Computed values

Formula & System & Method & Remark & Result \\
\hline
Si-site Al at the symmetric tilt grain boundary with (112) boundary plane and [1-10] tilt axis in C11b MoSi2 & A = 0.82 nm² per solute & r²SCAN & not checked against measurements & segregation energy at the most stable site, relative to a substitutional site in bulk MoSi2 (negative = favorable segregation) -0.10 eV \\
S substituting for Si at the coincidence interface of tetragonal MoSi2(110) with β-Si3N4(0001) & one solute atom per 0.53 nm², matched at 3:1 surface cells, rotated by 29.9°, Si3N4 strained by 3.1% and 2.8% & GGA-PBEsol & not checked against measurements; an idealized interface, with no sites tried inside the Si3N4 & segregation energy at the most stable site, relative to a substitutional site in bulk MoSi2 (negative = favorable segregation) -1.92 eV \\
Cl substituting for Si at the coincidence interface of tetragonal MoSi2(110) with N-terminated TiN(111) & substituting for Si 1.4 Å from the interface plane, one solute atom per 0.71 nm², matched at 4:9 surface cells, rotated by 0.1°, TiN strained by 0.9% and 0.6% & r²SCAN & not checked against measurements; an idealized interface, with no sites tried inside the TiN & impurity segregation energy with respect to a substitutional lattice site in bulk MoSi2 (negative if bound) -2.73 eV \\
P substituting for Si at the coincidence interface of tetragonal MoSi2(110) with Si-terminated 3C-SiC(111) & one solute atom per 0.71 nm², with SiC strained -2% and -2.3% to fit a 4:9 surface-cell match at 0.1° rotation & GGA-PBEsol & not checked against measurements; an idealized interface, with no sites tried inside the SiC & segregation energy at the most stable site, relative to a substitutional site in bulk MoSi2 (negative = favorable segregation) -0.60 eV \\
As substituting for Si at the coincidence interface of tetragonal MoSi2(110) with Ta-terminated WC-type TaN(0001) & one solute atom per 0.71 nm², matched at 4:9 surface cells, rotated by 0.1°, TaN strained by 2.8% and 2.5% & r²SCAN & not checked against measurements; an idealized interface, with no sites tried inside the TaN & segregation energy at the most stable site, relative to a substitutional site in bulk MoSi2 (negative = favorable segregation) -0.22 eV \\